Calculated properties

| crystal | space group | case | theory | remark | result |
|---|---|---|---|---|---|
| Ta2C | P-3m1 | dissolved Co, rich limits set by the pure elements or spontaneous vacancies, ignoring other compounds | PBEsol on r²SCAN geometries | the same calculation in r2SCAN missed its lab check | equilibrium activation energy Q for diffusion via Ta vacancies in the Ta-rich limit, measured from its lowest-energy site 7.96 eV; C-rich equilibrium activation enthalpy of diffusion via V_Ta, with its most stable site as the zero of energy 6.96 eV |
| TaC | Fm-3m | Al solute, rich limits from the elemental reference phases or the onset of spontaneous vacancy formation, neglecting secondary compound phases | PBEsol on r²SCAN geometries | the same calculation in r2SCAN missed its lab check | equilibrium activation energy Q for diffusion via Ta vacancies in the Ta-rich limit, measured from its lowest-energy site 8.57 eV; Ta-rich equilibrium activation enthalpy of diffusion via V_C, with its most stable site as the zero of energy 6.62 eV; C-rich equilibrium activation enthalpy of diffusion via V_Ta, with its most stable site as the zero of energy 8.14 eV; equilibrium activation energy Q for diffusion via C vacancies in the C-rich limit, measured from its lowest-energy site 7.91 eV |